α-cristobalite SiO₂(101) terminated by 4.9 non-geminal single silanol groups per nm², reaction O-Cu(hfac)* + HCOOH → O-Cu(O2CH)* + Hhfac (co-reactant's ligand exchange; following O-H* + Cu(hfac)2 → O-Cu(hfac)* + Hhfac; the grafted Cu is bonded to one O of the surface), cell cross-section 1.63 nm² parallel to the surface
functional: rev-vdW-DF2//r2SCAN+rVV10
remark: not checked against measurements
precursor-state adsorption energy before reaction (negative = bound): -0.99 eV
reaction energy from separated reactants to separated products: 0.82 eV
reaction energy from separated reactants to separated products, best site found: 0.46 eV
ΔE_rxn from the separated reactants to the adsorbed products, prior to desorption: 0.00 eV
desorption energy E_des (gaseous product): 0.82 eV

Si(110), with one H on each top Si atom, etch step (*Si)(*SiH)2Si• + IF5(g) → (*Si)(*SiH)2SiF + IF4(g) (the dangling bond taking F from IF5), 1.25 nm² cell
functional: HSE06-D3(BJ)//r2SCAN+rVV10
remark: not checked against measurements
adsorption energy of the pre-reaction complex (negative if exothermic): -0.49 eV
reaction energy from separated reactants to separated products: -1.72 eV

bare Re(0001) facet, reaction Ti(NMe2)4 → Ti(NMe2)3* + NMe2* (dissociative adsorption), cell cross-section 1.05 nm² parallel to the surface
functional: RPBE//r2SCAN+rVV10
remark: not checked against measurements
precursor-state adsorption energy before reaction (negative = bound): 0.42 eV
energy of reaction, from isolated reactants to product: 0.92 eV
reaction energy at the most stable site found, from separated reactants to product: 0.28 eV

dimerized Ge(100)-(2×1), θ(H) = 1 ML, one H on every dimer atom, reaction Ge-H* + Ti(OiPr)4 → Ge-Ti(OiPr)3* + iPrOH (ligand exchange on a hydrogen-ended surface), cell cross-section 1.28 nm² parallel to the surface
functional: r2SCAN+rVV10
remark: not checked against measurements
precursor-state adsorption energy before reaction (negative = bound): -0.78 eV
reaction energy from separated reactants to separated products: 0.17 eV
ΔE_rxn from the separated reactants to the adsorbed products, prior to desorption: -0.39 eV
desorption energy E_des (gaseous product): 0.56 eV

amorphous Si2N2O with 1.7 NH2, 3.4 OH and 3.4 NH per nm², etch step (*NH)2(*O)SiF + HF(g) → (*NH)(*O)SiF2 + *NH2 (HF breaking the Si-N back bond, with a neighbouring group of the surface as the proton's relay), at a site where one Si atom starts bonded to F at 1.59, O at 1.64, N at 1.69, N at 1.71 Å, 1.18 nm² cell
functional: rev-vdW-DF2//r2SCAN+rVV10
remark: not checked against measurements; one patch of a glass that a learned potential made; one site of one small amorphous model; the surface is metastable, as it has a lower form
adsorption energy of the unreacted molecule (negative = exothermic): -0.91 eV

bare InAs(110) surface, reaction SiH3(NiPr2) → SiH3* + NiPr2* (dissociative adsorption), cell cross-section 1.57 nm² parallel to the surface
functional: RPBE//r2SCAN+rVV10
remark: not checked against measurements
precursor-state adsorption energy before reaction (negative = bound): 0.76 eV
energy of reaction, from isolated reactants to product: 1.20 eV
reaction energy at the most stable site found, from separated reactants to product: 1.07 eV

H-covered InN(0001), reaction AlCH3(g) + H* → AlH(CH3)* (insertion in a surface bond) at a surface In atom, H on three top atoms in four, 1.30 nm² cell
functional: HSE06-D3(BJ)//r2SCAN+rVV10
remark: not checked against measurements; a carrier lies partly on the slab's underside; its electronic state is in doubt
precursor-state adsorption energy before reaction (negative = bound): -2.65 eV

hydroxylated α-Al₂O₃(0001) surface with 15.3 nm⁻² of bridging OH, reaction O-H* + ZrI4 → O-ZrI3* + HI (first ligand exchange), calculated in a cell of 1.37 square nanometers
functional: RPBE//r2SCAN+rVV10
remark: not checked against measurements
energy of adsorption of the unreacted species (exothermic taken as negative): -0.51 eV
reaction energy from separated reactants to separated products: 0.02 eV
overall reaction energy at the most favourable site found (isolated reactants → isolated products): -0.51 eV
energy of the adsorbed products relative to the separated reactants, prior to desorption: -0.01 eV
desorption energy of the gaseous byproduct: 0.03 eV